We ran r2SCAN+rVV10 on monoclinic Pt2CrSe6 in No. 12 and found that its number of 5d electrons per platinum atom in filled states is 8.4, its mean energy of the filled platinum 5d states measured from the Fermi level is -3.97 eV, its number of 3d electrons per chromium atom in filled states is 4.8, its mean energy of the filled chromium 3d states measured from the Fermi level is -1.89 eV, its number of 4p electrons per selenium atom in filled states is 4.3 and its mean energy of the filled selenium 4p states measured from the Fermi level is -3.04 eV.

When monoclinic Ba2CoPdO6 in No. 12 is calculated with r2SCAN+U, the heat of formation is -1.8 eV/atom.

We ran r²SCAN on orthorhombic Zr6Fe2Ag in No. 71 and found that its net spin moment is 0.0 μ_B/atom.

We ran r²SCAN on cubic Ho3YN4 in No. 221 and found that its average electron effective mass is 0.20 m₀.

When monoclinic Li3TbSc2Se6 in No. 12 is calculated with r²SCAN, the conduction-band density-of-states effective mass is 1.3 m₀, the effective density of states in the conduction band at 300 K is 3.8e+19 cm⁻³, the energy separation between the two lowest conduction bands is 0.30 eV, the m_h* is 0.78 m₀, the hole DOS mass m_dh is 2.3 m₀ and the valence band effective density of states N_v at 300 K is 8.6e+19 cm⁻³.

We ran r²SCAN on Th2CuSi3 in P-6m2 and found that its shortest Cu–Si distance is 2.39 Å, its distance between nearest silicon atoms is 2.39 Å and its shortest Th–Si distance is 3.12 Å.

We ran r2SCAN+U shifted to the HSE06 gap on monoclinic CsMnP4O12 in No. 4 and found that its index of refraction for b-polarized light (589 nm) is 1.60, its 589 nm refractive index along an indicatrix axis inclined at 37° to a is 1.63 and its refractive index n for 589 nm light polarised at 49° to the c axis is 1.67.

We ran r²SCAN on cubic NiIrP in No. 216 and found that its L* value is 77, its a* value is 2, its yellowness (b*) is 10 and its CIELAB chroma C* is 10.

When monoclinic PbInO(AsO4) in No. 15 is calculated with r²SCAN, the energy offset between the first and second valence bands is 0.01 eV.

When rhombohedral ordered Sr0.5Ca0.5YIn2 in No. 166 is calculated with r²SCAN, the mean Bader atomic volume of strontium is 19.6 Å^3, the mean Bader atomic volume of calcium is 15.1 Å^3, the mean Bader atomic volume of yttrium is 19.9 Å^3 and the mean Bader atomic volume of indium is 38.3 Å^3.

When tetragonal ordered PuOBr0.5Cl0.5 in No. 99 is calculated with r2SCAN+rVV10 shifted to the HSE06 gap, the calculated onset–gap separation (E_onset − E_gap) is 0.04 eV, the direct absorption onset at α = 10 μm⁻¹ is 2.94 eV, the direct contribution to the absorption coefficient at 589 nm is 0.00 per μm and the ideal solar cell efficiency η (thickness L = 0.5 μm, direct absorption) is 9.0 %.

We ran r²SCAN on tetragonal ordered BaGa2Sn0.5Ge1.5 in No. 115 and found that its imaginary dielectric function ε_2 (interband only) at 3 eV is 20 and its imaginary dielectric function ε_2 (interband only) at 5 eV is 6.1.

We ran r²SCAN on tetragonal Cr3Mn in No. 123 and found that its resistivity × MFP, worst axis is 18.6 ×10⁻¹⁶ Ω m² and its current spin polarization is 68 %.

When rhombohedral Y8As3NSe4 in No. 166 is calculated with r²SCAN, the real dielectric function ε_1(633 nm) is 2.4 and the imaginary part of the relative permittivity at 633 nm is 2.3.

We ran r2SCAN+rVV10 on tetragonal K2PI5 in No. 107 and found that its average electron effective mass is 0.51 m₀.

We ran r²SCAN on cubic MgHfIrZn in No. 216 and found that its bulk modulus B is 145 GPa.